Simulation summary

Calculations on trigonal Ba₃SrTa₂S₉ (barium strontium tantalum sulfide) (space group P3̄m1) with DFT (PBEsol) yield a bulk modulus of 49 GPa. With HSE06 hybrid DFT, we obtain for double perovskite LiBa₂O₆I a volume of 13.7 Å3/atom. Calculations on tetragonal ZnSeO₄ (zinc selenate) (space group I4₁/a) with DD-RSH-CAM yield a calculated band-gap energy of 6.44 eV. Calculations on Ti3Os (space group Immm) with HSE06 hybrid DFT yield a volume of 15.7 Å3/atom. With r2SCAN meta-GGA, we obtain for orthorhombic Mg₃V₂O₈ (magnesium orthovanadate) (space group Cmce) (ε_biax = +1.5% in the (100) plane) a strain energy Es of 3.889 meV per atom and a ⟨σ∥⟩ (tension positive) of 3.732 GPa. Calculations on monoclinic Li₃H₃I₂ClBr₃ (space group Cm) with r2SCAN meta-GGA yield a distance from bromine to the closest atom in its first coordination shell of 2.419 Å and a maximum distance from Br to its first-shell neighbors of 2.763 Å. Calculations on orthorhombic InAl₂As₃ (indium aluminum arsenide) (space group Imm2) with GFN1-xTB (tight binding) yield a volume of 22.8 Å3/atom. Calculations on orthorhombic intermetallic Nb₆Mo₂WPt₃ (space group Immm) with SG4 yield a volume of 16.4 Å3/atom.